DFT results

Formula & Symmetry & Method & Remark & Enthalpy of mixing ΔH$_{mix}$ from the R3m end members HgZn$_2$S$_2$Se and HgMg$_2$S$_2$Se [meV/atom] \\
\hline
monoclinic ZnMgHgS$_2$Se & Pm, No. 6 & rev-vdW-DF2+U & doubtful: it includes the strain energy of another functional's geometry & 5.265 \\